Al₂Sc₂YN₅ [C2/m, #12] was studied in DFT (r2SCAN), where its Al–neighbour distance averaged over the 6 closest atoms equals 2.148 angstrom.
Within DFT (PBEsol), TcCoSr₂O₆(100) [I4/m, #87] (thickness t = 8.2 Å) (remark: not the ground state) is found to have a surface energy γ of 1.00 J/m2.
Within DFT (PBEsol), the neutral selenium vacancy (4-fold site) in Cu₄CsSe₃ [P4/mmm, #123] (cell size N_atoms = 32) is found to have a mean radial displacement of the defect's first coordination shell (positive outward) of -0.063 angstrom and a greatest distance moved by any host atom of 0.211 angstrom.
Within DFT (r2SCAN), the (110) surface of CoCr2Se4 [C2/m] (3.4 Å film) is found to have a surface energy γ of 0.59 J/m2.
The neutral calcium vacancy (site 2 of 3) in InCa₅ [P4/mmm, #123] (Ca-rich environment, 24 atoms per supercell) was studied in DFT (r2SCAN), where its formation energy equals 1.53 eV.
Within DFT (PBEsol), SnAlBaH [P3m1, #156] is found to have a V/N of 23.4 Å^3/atom.
Within DFT (PBEsol), a (010) film of GaAl2N3 (about 14 Å thick ({110} on the underlying cubic axes)) is found to have an a-axis lattice constant of 5.410 angstrom, a unit-cell edge length b of 6.245 angstrom, a mean distance to the closest neighbouring atom of 1.873 angstrom and a thickness between the outermost atoms of 12.47 angstrom.
An indium-on-vanadium substitution in tetragonal scheelite bismuth vanadium tetraoxide (sublattice concentration 1/4) was studied in LMBJ, where its calculated maximum bandgap in the neighbourhood of the Fermi energy equals 1.764 eV and its calculated HOMO-LUMO energy gap ΔEHL equals 1.764 eV.
Within AM05, Ni₃PdGeSi(112̄0) [P3m1, #156] (thickness t = 4.0 Å) is found to have an electronic DOS in a window of about ±0.2 eV centered on the Fermi energy of 1.003 states/eV per atom.
Within DFT (PBEsol), the (100) surface of CaCu2Zn2 [I4/mmm] (4.1 Å film) is found to have a vacuum work function of 3.63 eV.
Within WC, Al₂Ru₃Mo [Cmmm, #65] (remark: doubtful: it includes the strain energy of another functional's geometry) is found to have an E_f of -0.50 eV atom⁻¹.
A neutral Hf-on-Pt antisite (site 2 of 2) in ScHfPt4Si2 [Amm2] (32-atom cell, from the pure elements) was studied in DFT (r2SCAN), where its formation energy equals 1.93 eV.